Computed values

Formula & Symmetry & System & Functional & Remark & Result \\
\hline
gas-phase reaction InMe2(CH2SiMe3) → InMe2 + CH2SiMe3 & - & - & ωB97M(2)//PBE0-D3(BJ) & not checked against measurements & bond strength as the dissociation enthalpy at T = 298 K 278.4 kJ/mol \\
inward diffusion of H at the Sc-terminated ScSi(010) surface & - & axes c < a < b, 1.7 H atoms/nm², from its most stable site on the surface to that up to 2.15 Å deep, no tunneling & RPBE + harmonic transition-state theory on rescaled rev-vdW-DF2 geometries and vibrations & not checked against measurements & lg(k/s⁻¹) at 200 °C -2.5; lg(k/s⁻¹) at 300 °C 0.2; lg(k/s⁻¹) at 400 °C 2.1 \\
the gas-phase dissociation BF3(OH2) → BF2(OH2) + F & - & - & ωB97M-V//ωB97X-D3(BJ) & not checked against measurements & ΔE$_{diss}$(0 K) 7.44 eV \\
α-cristobalite SiO$_{2}$(101) (4.9 single silanols per nm²) with adsorbed CF$_{4}$ & - & molecular adsorbate, areal density 0.61 nm⁻² & ωB97M-V//r2SCAN+rVV10 & the same calculation in r2SCAN+rVV10 missed its lab check & adsorption energy E$_{ads}$ (negative = exothermic) -0.23 eV \\
surface reaction AlH$_{2}$Cl_ads → AlHCl_ads + H_ads on single-crystal Cu(111) & - & - & RPBE//rev-vdW-DF2 & this method puts whole depositions too far uphill & reaction energy with each species adsorbed separately -0.13 eV \\
dissociation of SiCl$_{3}$I* into SiCl$_{3}$* and I* on Si-terminated hexagonal MoSi$_{2}$(10-11) & - & - & harmonic transition-state theory on optB88-vdW//rev-vdW-DF2 & the same calculation in rev-vdW-DF2 missed its lab check on barriers & log10 of the forward rate constant in s⁻¹ at 200 °C 9.1; log10 of the forward rate constant in s⁻¹ at 300 °C 9.7; log10 of the forward rate constant in s⁻¹ at 400 °C 10.2; common logarithm of the reaction probability per molecule striking the surface from the gas at 300 °C -1.7 \\
H interstitial in amorphous Ga-Zn-O (Ga:Zn = 1:5) & - & defect charge +1, hydroxyl bridging Ga and Zn via its O, with bonds of 1.89 and 1.96 Å respectively, H to next O 1.86 Å & r2SCAN & a learned potential made the glass; this method's wavenumbers just missed their lab check & harmonic ν(O-H) 3302 1/cm; O–H bond length 0.988 Å; Q$_{B}$(H) 0.61 e \\
m-hafnium oxide & - & interstitial fluorine diffusion, path: the lowest for long-range travel within one plane, charge -1 & r2SCAN & not checked against measurements & ΔP$_{min}$, lowest principal value of the transition-state elastic dipole tensor less the orientational average of the ground-state one (P > 0 for expansion) 5.2 eV; intermediate principal component of the activation elastic dipole, saddle point minus orientation-averaged ground state (positive if it expands the crystal) 15.4 eV; ΔP$_{max}$, largest principal elastic dipole of the transition state after subtracting the orientation-averaged ground-state dipole (positive for dilatation of the crystal) 20.5 eV \\
wurtzite AlN with Ca on 16.7% of the cation sites and V on 8.33% of the cation sites & - & stress-free, one quasi-random Al36Ca8V4N48 cell, lowest unconstrained path found for polarization reversal in 48 formula units & HSE06 on r2SCAN+rVV10 geometries & - & theoretical band gap (at the transition state) 1.70 eV \\
polar orthorhombic (Pca21) Hf0.5Zr0.5O2 with Mg on 3.12% of the cation sites and compensating vacancies on 1.56% of the O sites & - & (111) film at +3% biaxial strain, one quasi-random Zr16Hf15MgO63 cell, uniform polarization reversal with the polar and spacer layers swapping roles & r2SCAN+rVV10 & another path to the same state is lower & volume per cation site at the transition state 36.00 Å3; theoretical band gap (at the transition state) 4.28 eV \\
interstitial boron in a monoclinic HfO$_{2}$(001) stack between Ti$_{3}$AlC(001) electrodes & - & in the terminating plane of the electrode at interface 1, density 7.5×10¹³ cm⁻² & LAK & one site in one model & charge state of the B atom by Bader charge partitioning -2.83 e \\
c-silicon & - & point defect I$_\text{Si}$, charge +1, defect conc. 1E20 cm-3, w/o free-carrier scattering & r2SCAN + T-matrix and Boltzmann transport & this method missed its lab check on dopants that give free carriers; rough, as its electronic state depends on the k-points & loss of lattice thermal conductivity (LTC) at room temperature 66 %; 1/κ$_{defective}$ − 1/κ$_{pristine}$ at room temperature 12 m K/kW \\
one He atom on free-standing monolayer h-BN with a four-atom hole (one N and its three neighbours) whose 6 rim atoms are replaced by O & - & - & r2SCAN+rVV10 & - & ΔZPVE at the translocation transition state (free gas as reference) 0.034 eV \\
low-density non-crystalline InGaZnO$_{4}$ (mass density 5.53 g/cm³) & - & O atom (neighbours Ga at 1.87 Å (which has 4 O), Zn at 2.02 Å (4 O), In at 2.24 Å (6 O), In at 2.50 Å (5 O); 3.08 Å from the defect) at interstitial H (charge -1; as H on metal; nearest metals Zn at 1.8 Å, In at 1.9 Å, Ga at 2.6 Å, Zn at 2.7 Å and Ga at 3.4 Å) & r2SCAN & not checked against measurements; a learned potential made the glass; usually not the lowest form at this charge; without the cell's charged background, about 0.2 eV higher per unit of positive charge; with the core hole its sign may differ & initial-state ΔBE(O 1s) vs. the O mean in the defect-free film 0.00 eV; initial-state O 1s core-level shift (CLS) from the same atom's binding energy in the pristine structure 0.38 eV \\
gas-phase oxygen transfer CoCp(CO) + N2O → CoOCp(CO) + N2 & - & - & transition-state theory with Eckart tunneling on r2SCAN-D4//ωB97X-D3(BJ) & the same calculation in ωB97M-V missed its lab check on rates; part of the path wasn't followed, so the barrier may be higher & decadic logarithm of the reaction rate constant in cm³ per molecule per second at 100 °C in the high-pressure limit -21.9; decadic logarithm of the reaction rate constant in cm³ per molecule per second at 200 °C in the high-pressure limit -20.2; decadic logarithm of the reaction rate constant in cm³ per molecule per second at 300 °C in the high-pressure limit -19.0; decadic logarithm of the reaction rate constant in cm³ per molecule per second at 400 °C in the high-pressure limit -18.2 \\
non-crystalline Ga-Zn oxide of metal composition Ga:Zn = 5:1 & - & O atom (bonded to 2 Ga and 1 Zn at 1.81 to 1.97 Å), defect-free, melt-quenched sample 2 & r2SCAN & such values missed their lab check; a learned potential made the glass & ¹⁷O quadrupole coupling C_Q (eQV_zz/h) 5.18 MHz; η$_{Q}$ 0.40 \\
pristine W(110) & - & reaction [S]* + Hf(NEtMe)4 → NEtMe* + [S]Hf(NEtMe)3* (Hf(NEtMe)4 = tetrakis(ethylmethylamido)hafnium) at a full inhibitor layer of butanethiol (bound by BuSH → C4H9* + S* + ½ H2; 2.7 per nm²), 1.48 nm² surface unit cell, gas-phase pressure of 10 Pa & transition-state theory on optB88-vdW//r2SCAN+rVV10 & not checked against measurements; an unconfirmed saddle; its electronic state is in doubt; with estimated vibrations & log10 k$_{fwd}$ (k$_{fwd}$ in s⁻¹, adsorbed reactant) at 250 °C -3.1 \\
intermediate in the aqueous cleavage of the Si-H bond of SiH(GeH3)F-H (a cluster model of SiGe) by F⁻ & - & 3 further explicit waters, etchant at 1 mol/L, associative path; at this point: adduct & B3LYP-D4/C-PCM & - & Si-H bond distance (bond to the leaving group) 1.486 Å \\
H$_{2}$O adsorbed on the Ru(10-15) surface & - & - & detailed balance with unit sticking on r2SCAN+rVV10//rev-vdW-DF2 & the same calculation in rev-vdW-DF2 missed its lab check on binding energies & log10(k$_{d}$/s⁻¹) for desorption at 200 °C 4.9; log10(k$_{d}$/s⁻¹) for desorption at 300 °C 6.6; log10(k$_{d}$/s⁻¹) for desorption at 400 °C 7.8 \\
NH$_{2}$(ads) on RhAl(110), mixed Al–Rh termination & - & lateral cell area: 1.01 nm² & rev-vdW-DF2 & not checked against measurements & average formation energy per adsorbate with respect to NH$_{3}$ and H$_{2}$ gases, 1.0 adsorbates/nm² -0.51 eV; average formation energy per adsorbate with respect to NH$_{3}$ and H$_{2}$ gases, 4.0 adsorbates/nm² -0.48 eV; average formation energy per adsorbate with respect to NH$_{3}$ and H$_{2}$ gases, 5.9 adsorbates/nm² -0.46 eV; average formation energy per adsorbate with respect to NH$_{3}$ and H$_{2}$ gases, 7.9 adsorbates/nm² -0.43 eV; average formation energy per adsorbate with respect to NH$_{3}$ and H$_{2}$ gases, 8.9 adsorbates/nm² -0.30 eV; average formation energy per adsorbate with respect to NH$_{3}$ and H$_{2}$ gases, 9.9 adsorbates/nm² -0.19 eV \\
GaN & P63mc & I3 (T2) stacking fault on (0001) & r2SCAN & not checked against measurements & planar fault energy 50.0 mJ/m²; unrelaxed fault energy 50.6 mJ/m² \\
zinc-blende Si$_{0.5}$Ge$_{0.5}$ & - & (O$_\text{i}$–F$_\text{i}$) defect complex, ordered alloy, ground-state structure in each charge state & r2SCAN & not checked against measurements & transition level (+/-) above E$_{v}$ 0.21 eV; pressure coefficient of the energy separation from the VBM up to the (+1/-1) level -24 meV/GPa; d(E$_{C}$ − E$_{T}$)/dp, +1/-1 level 6 meV/GPa \\
amorphous In-Ga-Zn oxide (In:Ga:Zn = 2:1:1) & - & In atom (bonded to 6 O; to 5 O without the defect; 3.63 Å from the defect) at an O vacancy holding one H (charge +1; as H on metal; the missing O was bonded to 1 In, 1 Ga and 1 Zn; nearest metals Ga at 1.7 Å, Zn at 2.1 Å, In at 2.1 Å, In at 3.6 Å and In at 3.8 Å) & r2SCAN & such values missed their lab check, which had only other elements; a learned potential made the glass & quadrupole coupling constant C_Q of ¹¹⁵In 262 MHz; η$_{Q}$ 0.71 \\
HfF$_{4}$(100) facet & - & reaction Hf(hfac)2* + 2 F* → Hf vacancy + HfF2(hfac)2(g) at a top Hf atom (originally bonded to 6 F), A = 1.52 nm² per surface cell & r2SCAN+rVV10 & not checked against measurements; a state may be metastable; crowded by its periodic images & desorption energy of the etching product 4.02 eV \\
gaseous HfEt(NMe2)2 & - & name: bis(dimethylamido)(ethyl)hafnium & ωB97M-V//ωB97X-D3(BJ) & - & cation relaxation energy (E$_{rearranged}$ − E$_{neutral}$ geometry) -0.49 eV \\
gas-phase reaction ScCp3 + H2O → ScCp2(OH) + CpH & - & - & CCSD(T)//PBE0-D3(BJ) & not checked against measurements; the reactants first form a complex; the barrier from the reactants' complex may be much higher & single-step enthalpy barrier at 298 K from separated reactants -15.9 kJ/mol \\
S-covered Al(110) at a coverage of 17.8 S atoms/nm², starting from the clean surface & - & A = 0.90 nm² per surface cell & r2SCAN+rVV10 & a rebuilt layer, which a real surface needn't reach & initial mean Bader charge of surface Al later bonded to 1 added S 0.07 e; ⟨q$_{Bader}$⟩ after modification, surface Al coordinated by 1 added S 0.58 e; average backbond length to Al before the modification for surface Al bound to 1 of the added S (intact backbonds only) 2.825 Å; mean bond distance from surface Al carrying 1 added S to its back-bonded Al neighbors, intact bonds, after modification 2.851 Å \\
homogeneous gas-phase ligand metathesis TaF$_{5}$ + SiH$_{3}$N(CH$_{3}$)$_{2}$ → Ta(N(CH$_{3}$)$_{2}$)F$_{4}$ + SiH$_{3}$F & - & - & PW6B95-D3(BJ)//ωB97X-D3(BJ) & not checked against measurements & H(TS) − H(separated reactants) at 298 K on the singlet (S = 0) surface -29.6 kJ/mol \\
bare Mo(110) & - & C atom (in C2H5Zn; bonded to 2 H, C and Zn) of the adsorbed product of the step ZnEt2 → ZnEt* + Et*, coverage 0.89 per nm² & r2SCAN ΔSCF on r2SCAN+rVV10 geometries & not checked against measurements; the product may have lower forms; a charge-transfer final state, so the main line may lie higher & core-level C 1s binding-energy shift (relative to C bonded to 2 H, C and Zn in gaseous ZnEt2, after adding the adsorbate-free surface's work function) -1.67 eV; final-state (screening) part of the C 1s shift (relative to C bonded to 2 H, C and Zn in gaseous ZnEt2, after adding the adsorbate-free surface's work function) -2.22 eV \\
OH-terminated wz-CoO(0001), 5.7 bridge-bonded OH per nm², a model for cobalt's native oxide & - & reaction [C2H3O2]* + Ru(tmm)(CO)3 → [C2H3O2]Ru(tmm)(CO)2* + CO (Ru(tmm)(CO)3 = tricarbonyl(trimethylenemethane)ruthenium) at a full inhibitor layer of acetic acid (bound by AcOH + OH* → C2H3O2* + H2O; 5.7 per nm²), slab cell with a surface area of 1.40 nm² & r2SCAN+rVV10 & not checked against measurements & reaction energy from the separated reactants to the adsorbed products 1.22 eV; reaction energy between isolated reactants and isolated products 1.35 eV \\
an isolated pair of neutral Be and Lu atoms & - & lowest electronic state found, relative to the separate atoms & scalar-relativistic CCSD(T) & not checked against measurements & two-body interaction energy at 0.45 Å separation 624.9 eV; two-body interaction energy at 0.5 Å separation 455.1 eV; two-body interaction energy at 0.6 Å separation 257.3 eV; two-body interaction energy at 0.7 Å separation 155.6 eV; two-body interaction energy at 0.8 Å separation 97.34 eV; two-body interaction energy at 0.9 Å separation 61.64 eV \\
the gas-phase reaction SbH2Br → SbH2 + Br & - & - & a collision-limit estimate on PBE0-D3(BJ) & not checked against measurements & log10 of an upper bound on the high-pressure rate constant in s⁻¹ at 200 °C -13.5; log10 of an upper bound on the high-pressure rate constant in s⁻¹ at 300 °C -8.4; log10 of an upper bound on the high-pressure rate constant in s⁻¹ at 400 °C -4.8 \\